| compound | system | method | remark | ⁶⁷Zn quadrupole coupling C_Q (eQV_zz/h) [MHz] |
|---|---|---|---|---|
| amorphous InGaZnO$_4$ | Zn atom (bonded to 4 O at 1.90 to 2.05 Å), defect-free, melt-quenched sample 7 | r²SCAN with semicore states | such values missed their lab check; a learned potential made the glass; the sign means little, as η is near 1 | 18.9 |
| amorphous In-Ga-Zn oxide (In:Ga:Zn = 4:2:3) | Zn atom (bonded to 3 O and 1 H; to 4 O without the defect; 2.13 Å from the defect) at an O vacancy holding one H (charge -1; as H on metal; the missing O was bonded to 1 In, 1 Ga and 1 Zn; nearest metals Zn at 1.8 Å, In at 1.8 Å, In at 2.8 Å, In at 2.9 Å and Ga at 3.1 Å) | HSE06 on r²SCAN geometries | such values missed their lab check; a learned potential made the glass; metals trap two of the electrons, and in HSE06 such forms are almost never as stable as charge +1 | -48.7 |